Calculated properties

With r2SCAN meta-GGA, we obtain for Rh<sub>3</sub>Lu<sub>3</sub>LiNa<sub>2</sub>Sb<sub>3</sub> (Imm2) a harmonic mean of the directional hole effective masses of 0.171 mₑ, a Hill-averaged shear modulus G<sub>H</sub> of 49.53 GPa, an E<sub>Hill</sub> of 127.6 GPa, a formation energy referenced to the F-43m phases of LiLuRhSb and NaLuRhSb of 4.144 meV per atom, a Hill-averaged Poisson ratio of 0.288 and a longitudinal sound velocity v<sub>l</sub> (polycrystalline) of 4.208 km s⁻¹.
With DFT (PBEsol), we obtain for Ga<sub>2</sub>In<sub>2</sub>B<sub>4</sub>AsP<sub>7</sub> (P1) (remark: doubtful: the gap is so narrow that the bands may be inverted) a harmonic mean of the directional hole effective masses of 0.258 mₑ.
With DFT (PBEsol), we obtain for Co<sub>4</sub>P<sub>4</sub>Te<sub>3</sub>Se (Pc) (remark: doubtful: the gap is so narrow that the bands may be inverted) a harmonic mean of the directional hole effective masses of 0.512 mₑ.
With r2SCAN meta-GGA, we obtain for Ga<sub>3</sub>Al<sub>2</sub>NP<sub>4</sub> (C2) a harmonic mean of the directional hole effective masses of 0.344 mₑ and a formation energy referenced to the I-4 phases of Al<sub>5</sub>NP<sub>4</sub> and Ga<sub>5</sub>NP<sub>4</sub> of -16.00 meV per atom.